Calculated properties

formula & case & functional & remark & C_Q(⁶⁷Zn) [MHz] & EFG tensor asymmetry \\
\hline
amorphous InGaZnO$_{4}$ with a low mass density of 5.53 g cm⁻³ & Zn atom (bonded to 4 O; to 5 O without the defect; 2.57 Å from the defect) at an O vacancy (charge +2; the missing O was bonded to 1 Ga and 3 Zn; nearest metals Ga at 2.3 Å, Zn at 2.6 Å, Zn at 3.1 Å, Zn at 3.5 Å and Ga at 3.6 Å) & r²SCAN & such values missed their lab check; a learned potential made the glass & 40.2 & 0.88 \\